DFT results

Calculations on the Zn_Ga defect in ordered Ga0.75Al0.25P (I-42m) with the study of a defect (r²SCAN, against HSE06's band edges) yield an impurity formation energy for a Fermi level at the center of the band gap of -0.04 eV.

With r2SCAN, we obtain for Li7CuMg48Sc8O64 (I4/mmm) a net magnetization of 0.00 μB/atom.